First-principles data

Compound & Symmetry & System & Functional & Surface energy [J/m2] \\
\hline
SrCuScS$_{3}$ & Cmcm, no. 63 & (132) facet & r²SCAN & 0.70 \\